Simulation summary

| formula | space group | system | theory | remark | result |
|---|---|---|---|---|---|
| Ba3IrO6 | - | (010) film, about 12 Å thick (on the ordered crystal's own axes), with S for the outermost O | PBEsol | - | ⟨d_NN⟩ 2.151 Å; height difference Δz between the highest and lowest atoms 13.06 Å; d_NN between a substituted site and the rest of the film 2.350 Å |
| Mo₂ULi₂O₁₀ | P-1 | F-on-O substitution (site 4 of 5), 10% F | PBEsol+U | - | computed electronic gap between occupied and empty levels 0.872 eV |
| chalcopyrite CdSiAs2 | I-42d | Y substituting for Cd, 1 in 8 | r2SCANh | - | computed electronic gap between occupied and empty levels 0.000 eV |
| Cu₂Ni | P-3m1 | neutral interstitial B atom, 27-atom cell | r2SCAN | - | largest displacement of a host atom 0.156 Å |
| ordered Zr₀.₇₅Ti₀.₂₅As | P3m1 | (11-20) surface plane, 3.7 Å film | MACE-MPA-0 (machine-learned potential) | - | surface energy γ 1.0 J/m2 |
| Ga₅InSb₆ | R3 | neutral In on the Ga site (site 2 of 3), 24-atom cell, from the pure elements | HSE06 | doubtful: it includes the strain energy of another functional's geometry | ΔE_f 0.2 eV |
| Zr4GaSi | P4/mcc | (101) surface, 4.1 Å film | r2SCAN+SOC | doubtful: it includes the strain energy of another functional's geometry | surface energy γ 1.9 J/m2 |
| AuCu5 | - | (10-10) film, about 12 Å thick ({11-20} on the underlying hexagonal axes), with Zn for the outermost Cu | HSE06 | - | computed electronic band gap 0.0 eV |
| Sc5IrNi4 | P4/mmm | - | HSEsol+SOC | - | electronic density of states near the Fermi level (within about 0.2 eV) 0.455 states/eV per atom |
| Sn₂IrRhBa | P4/nmm | neutral Ir on the Rh site, 30-atom cell, from the pure elements | optB88-vdW | doubtful: it includes the strain energy of another functional's geometry | ΔE_f 0.5 eV |
| Pb8S3SeTe4 | R-3m | neutral Te vacancy (site 1 of 2), 32-atom cell | r2SCAN | - | average outward displacement of the defect's nearest neighbors -0.152 Å; largest displacement of a host atom 0.152 Å |
| Al₄CO₄ | Cmc2₁ | Ge-on-C substitution, 1 in 6 | r2SCAN | - | lattice parameter a 5.813 Å; cell length b 8.611 Å; unit-cell parameter c 9.243 Å; average distance from the dopant site to its 4 nearest neighbors 2.278 Å; ΔV_atom/V_atom 3.839 % |
| Bi₂LaBa₇Se₄ | P1 | middle pair | HSE06 | - | electronic density of states near the Fermi level (within about 0.4 eV) 0.580 states/eV per atom |
| YPtP | P-6m2 | (11-20) surface, 12.2 Å film | r2SCAN | - | surface energy γ 1.5 J/m2 |
| V2MoMn | F-43m | - | PBEsol | without LO-TO splitting | highest-frequency Γ mode without LO–TO splitting 308 cm⁻¹ |
| ordered FeSi₃.₅Ge₀.₅As₁.₅P₂.₅ | P1 | - | r2SCAN | - | harmonic mean of the directional hole effective masses 2.118 m₀; median optical excitation energy 3.959 eV; formation energy referenced to the P1 phases of Fe₂Si₈As₃P₅ and Fe₂Ge₈As₃P₅ 8.601 meV per atom |